DFT results

Compound; Case; Method; Remark; Result
RuF5* → RuF4* + F* step on CsCl-type RuSi(110) with Ru/Si termination and a N(CH3)2 precoverage of 3.1 nm⁻²; 0.97 nm² cell; rev-vdW-DF2; the saddle has no imaginary mode on a rigid slab; "Ru-F bond length in the transition state (breaking bond) 2.96 Å; transition-state net Bader charge of the adsorbate -2.29 e; ZPE difference between transition state and initial state -0.01 eV"
RuF5* dissociation to RuF4* + F* over Al-precovered, Al-terminated RuAl(100) (14.9 adatoms/nm²); 1.07 nm² cell; rev-vdW-DF2; "the surface itself rearranges; the layer is metastable; further bonds break past the saddle"; "Ru-F bond length in the transition state (breaking bond) 2.33 Å; modulus of the imaginary harmonic frequency of the transition structure on a rigid slab 142 cm-1; transition-state net Bader charge of the adsorbate -3.87 e"